[DFT (r2SCAN)] low-density amorphous structure of InGaZnO₄ at 4.75 grams per cubic centimetre, H atom (neighbours Zn at 1.68 Å (which has 3 O), Ga at 1.95 Å (4 O); nearest O at 2.62 and 2.69 Å) at interstitial H (charge 0; as H on metal; nearest metals Zn at 1.7 Å, Ga at 2.0 Å, Zn at 3.3 Å, Zn at 3.7 Å and In at 3.7 Å) (remark: a learned potential made the glass; the structure isn't a minimum in HSE06; this form is never the stable one in HSE06): one-third of the trace of the ¹H hyperfine tensor = 509 MHz, ¹H hyperfine coupling tensor principal component (smallest in magnitude) = 506 MHz, principal ¹H hyperfine coupling constant of intermediate magnitude = 508 MHz, ¹H hyperfine interaction along the principal axis of strongest coupling = 512 MHz